Q: What does r2SCANh give for PrY3H6 (P-3m1)?
A: The mass that the first step gives off as H2 is 1.46 %.

Q: What does r²SCAN give for tetragonal CoNaH4 (P4/mmm)?
A: The mass that the first step gives off as H2 is 2.35 %.

Q: What does r²SCAN give for trigonal IrScH3 (P-3m1)?
A: The mass that the first step gives off as H2 is 1.26 %.

Task: estimate the r²SCAN result for MgBeH4 (Pnma).
Answer: mass that the first step gives off as H2 5.40 %

Q: What does r²SCAN give for rhombohedral IrScH6 (R-3m)?
A: The mass that the first step gives off as H2 is 1.24 %.

Q: What does r2SCANh give for rhombohedral Y3LaH6 (R-3m)?
A: The mass that the first step gives off as H2 is 0.12 %.

Task: estimate the r²SCAN result for tetragonal Ni2MgH3 (I4/mmm).
Answer: mass that the first step gives off as H2 0.70 %

Q: What does r²SCAN give for orthorhombic AlLiH4 (Pbcn)?
A: The mass that the first step gives off as H2 is 5.31 %.